According to HSE06 ΔSCF on r²SCAN geometries, a Zn atom (neighbours O at 1.92, 2.01 and 2.02 Å; H at 1.60 Å; nearest metal Zn at 2.80 Å; 1.6 Å from the defect) at interstitial H (charge -1; as H on metal; nearest metals Zn at 1.6 Å, Zn at 1.7 Å, Ga at 2.7 Å, Zn at 3.0 Å and Ga at 3.5 Å) in amorphous gallium zinc oxide with an atomic Ga:Zn ratio of 1:2 (remark: not checked against measurements; a learned potential made the glass; usually not the lowest form at this charge; includes a lasting rearrangement of the glass; without the cell's charged background, about 0.2 eV higher per unit of positive charge) has an E_B(Zn 2p) − ⟨E_B(Zn 2p, defect-free film)⟩ of 0.19 eV.